First-principles data

At the DFT (r2SCAN) level, one impact of a neutral 25 eV He atom on (100)-oriented silicon with 13.5 × 10¹⁴ fluorine atoms/cm² added to its bare p(2×2) asymmetric-dimer surface (normal incidence aimed 0.72 Å from F and 1.81 Å from Si, these being 1.0 Å above and 0.2 Å below the top respectively, slab at 0 K) (remark: not checked against measurements; one trajectory, not a mean; too near zero to tell its sign) shows a reaction energy for initial slab + free projectile → relaxed slab + outgoing species at rest of 0.17 eV.